Calculated properties

Pt<sub>3</sub>Gd, film, in (111) orientation,, thickness ≈ 9 Å
functional: PBEsol
work function: 4.3 eV

Ni<sub>4</sub>PtFe (P3m1, No. 156)
functional: SevenNet-0 (machine-learned potential)
formation enthalpy: 0.1 eV per atom

NiCoFe<sub>2</sub>(110) (P4/mmm, No. 123), 4.1 Å thick layer
functional: EAM (force field)
surface energy per unit area: 1.7 J m⁻²

AlTi<sub>4</sub>Si<sub>3</sub> (Pm, No. 6), Ga<sub>Si</sub> (site 2 of 3), dopant: Ga, 8.33%
functional: LDA
near-Fermi-level density of states (DOS, window half-width ≈ 0.4 eV): 0.545 states/eV per atom